We ran PBEsol on Gd2HgPtAl8Ge4 (C2/m) and found that its Hg-site bond length averaged over the 8 nearest neighbours is 2.645 Å.